DFT results

formula, symmetry, case, method, conduction-band effective mass [m₀]
antiperovskite Sr3GeO, Pnma, carriers: both, HSE06 with spin-orbit coupling where it matters, 0.26